Calculated properties

MgTeO4 in P2/c was studied in r²SCAN, where its Fröhlich coupling α of the electrons equals 1.50, its binding of the electrons' large polaron equals 114.5 meV, its mass of the electrons' large polaron equals 0.518 mₑ, its Fröhlich coupling α of the holes equals 5.40, its binding of the holes' large polaron equals 440.0 meV and its electronic permittivity behind the polarons equals 3.60.
SnTe7S8O32 in P1 was studied in HSE06, where its net magnetic moment equals 0.0 μB per atom.
A (111) slab of cubic Pd2AgAl in Fm-3m, cubic was studied in r²SCAN, where its work function equals 4.2 eV.
rhombohedral KAg in R-3m, rhombohedral was studied in r2SCAN+rVV10, where its formation energy equals 0.1 eV per atom.
orthorhombic Sc2Os5B4 in Pbam, orthorhombic was studied in r²SCAN, where its shear modulus equals 161 GPa and its Young's modulus equals 408 GPa.
Sr2Cu2CoO2S2 in I4/mmm was studied in r²SCAN, where its net magnetic moment equals 0.0 μB per atom.
rhombohedral LiLa2FeO6 in R-3, rhombohedral was studied in r2SCAN+U, where its net magnetic moment equals 0.0 μB per atom.
cubic Sc4C3 in I-43d, cubic was studied in r2SCAN+rVV10, where its density equals 3.87 g/cm³, its energy above competing phases equals -57 meV/atom and its cohesive energy equals 6.37 eV/atom.
Within G0W0 with spin-orbit coupling, β-stannous selenide is found to have a theoretical band gap of 0.6 eV. In experiments on SnSe (orthorhombic, Pnma), the band gap is 0.9 eV.
Within r2SCAN+rVV10, trigonal Pb2SeBr2 in P-3m1, trigonal is found to have a volume of 33 Å³ per atom.
orthorhombic CuGePS in Pca21, orthorhombic was studied in r2SCAN+rVV10, where its formation energy equals -0.3 eV per atom.
Within r²SCAN, trigonal Bi3AuSe2 in P-3m1, trigonal is found to have a formation energy of -0.2 eV per atom.
tetragonal Ba5In4Bi5 in P4nc, tetragonal was studied in r²SCAN, where its density equals 6.98 g/cm³, its energy above competing phases equals 18 meV/atom, its cohesive energy equals 3.07 eV/atom and its states at Fermi level equals 0.60 per eV per atom.
huanzalaite (magnesium wolframate) was studied in r2SCAN+U (on a learned potential's structures, which DFT didn't relax again where its forces were small, with any size correction from that potential's own relaxations), where its migration barrier for O by vacancies along the easiest path equals 1.09 eV.
Within r²SCAN, orthorhombic AgSbSe in Pnma, orthorhombic is found to have an energy of the cheapest swap of two unlike atoms of 1.33 eV.
Within r2SCAN+rVV10, orthorhombic NaPb3Cl7 in Cmcm, orthorhombic is found to have a formation energy of -1.5 eV per atom.